{"formula": "interstitial nitrogen just below the Ni/Si-terminated (111) surface of NiSi", "case": "axes b < a < c, the most weakly bound atom of an adsorbed layer of 10.4 N atoms/nm² (8 per cell), with the others left on the surface, most stable site up to 2.15 Å deep", "xc": "BEEF-vdW on rescaled rev-vdW-DF2 geometries", "remark": "the same calculation in rev-vdW-DF2 missed its lab check on pure metals; a whole plane shifted sideways, so it may depend on the slab's size; metastable, as a structure with a displaced host atom lies lower", "energy difference ΔE with respect to N at the surface adsorption site [eV]": 0.46}